crystal; symmetry; case; theory; remark; result
Mo; Im-3m; randomly placed interstitial N atoms, 6.0 per 100 lattice sites; PBEsol; -; "shortest N–N distance 2.78 Å; closest N···Mo contact 1.92 Å; shortest Mo–Mo distance 2.45 Å"
the reactant complex of the gas-phase reaction C6H5NH2 + Si(OH)3(Si(OH)3) → SiH(OH)3 + Si(OH)3(NHC6H5); -; "singlet; second reactant: a molecular model of an oxygen vacancy, which is an Si-Si bond; surface modeled: silica"; ωB97X-D3(BJ); -; "r(Si–N) for the bond made in the reaction 3.65 Å; silicon-nitrogen bond order from Mayer analysis for the bond that the reaction forms 0.00"
CH3CH(CH3)NC(CH3)(O)NC(CH3)CH3* → CH3CH(CH3)NC(CH3)O* + CH3C(CH3)N* on Co(0001); -; -; harmonic transition-state theory on rev-vdW-DF2; this method missed its lab check on barriers; "log10(kf/s⁻¹) at 200 °C 11.0; log10(kf/s⁻¹) at 300 °C 11.1; log10(kf/s⁻¹) at 400 °C 11.2; log10 of the reverse rate coefficient in s⁻¹ per surface site at 300 °C, for unit coverages of the reacting species -6.6"
gaseous AsI3⁻; -; doublet, anion of: arsenic triiodide; ωB97X-D3(BJ); -; "shortest centre–ligand As–I bond distance 2.533 Å; max. central atom-ligand distance d(As-I) 2.761 Å; min ∠I-As-I 96 deg; max. bond angle I-As-I 150 deg"